Calculated properties

| Compound | System | Theory | Remark | Result |
|---|---|---|---|---|
| surface reaction CH3C(O)2CHC(CH2)O_ads → CH3C(O)2CHC(CH)O_ads + H_ads on single-crystal Mo(110) | - | RPBE//rev-vdW-DF2 | - | activation energy (Ea) relative to the adsorbed reactant state 0.77 eV |
| reaction Ru(acac)2(CO)2* → Ru(acac)(CO)2* + acac* on Ru(10-15) | acac: acetylacetonate | rev-vdW-DF2 | this method missed its lab check; DFT didn't follow the whole path | activation energy (Ea) relative to the adsorbed reactant state 0.03 eV; Ea,app (from the gas-phase reactant) -3.34 eV |